DFT-r2SCAN run on RbLuO2 in R-3m finished: ρ = 7.47 g/cm³, formation energy ΔE_cp relative to the most competing phases = -98 meV per atom, atomization energy per atom = 5.64 eV/atom; vs experiment: density = 7.6 g/cm³
DFT-r2SCAN run on MnRu2Te in Fm-3m, cubic finished: mean atomic volume = 15.2 Å^3/atom
DFT-r2SCAN run on tantalum monoxide (TaO) in C2/m, monoclinic, (101)-oriented surface finished: surface energy σ = 1.40 J m⁻²
DFT-r2SCAN run on Ta2W6CoAl in Pmma, orthorhombic finished: ρ = 16.50 g/cm³, formation energy ΔE_cp relative to the most competing phases = 83 meV per atom, atomization energy per atom = 7.31 eV/atom, density of states at the Fermi level = 0.37 per eV per atom